DFT results

Task: estimate the HISS result for the (001) facet of TiNb5Mo6 (Immm) (6.8 Å thick layer) (remark: doubtful: it includes the strain energy of another functional's geometry).
Answer: surface formation energy 3.04 J m⁻²